formula; space group; case; method; remark; log10 of the chlorine solubility (atoms per host atom) at 100 °C; log10 of the chlorine solubility (atoms per host atom) at 400 °C; log10 of the chlorine solubility (atoms per host atom) at 800 °C
RuO2; P42/mnm; interstitial Cl, Cl takes a site of O and pushes that atom out, under 1 bar of Cl2, if no compound forms; PBEsol on rescaled r²SCAN geometries; "not checked against measurements; run without spin, though r2SCAN would give the crystal moments"; -72.4; -42.2; -28.2